formula  case  method  remark  energy gained by binding 2 separate interstitial H atoms from 4.5 Å into a-Al2O3 (positive if bound), EF at the top of the a-InGaZn4O7 valence band [eV]  E_bind (>0 if bound) with respect to 2 separate H_i at 4.5 Å inside a-Al2O3, EF at the a-InGaZn4O7 mid-gap [eV]  E_bind (>0 if bound) with respect to 2 separate H_i at 4.5 Å inside a-Al2O3, EF at the a-InGaZn4O7 conduction-band minimum [eV]
an O vacancy with added 2 H near the interface of amorphous Al2O3 on amorphous InGaZn4O7  0.4 Å into the amorphous Al2O3 from interface 2  HSE  one site in one model; a nearby site is lower; a lower state of another sort isn't counted; includes a wider rearrangement of the stack; an unsure charge correction; a lower structure may be missing; the passivant doesn't stay bonded at the defect; not checked against measurements  -1.58  -1.58  -1.58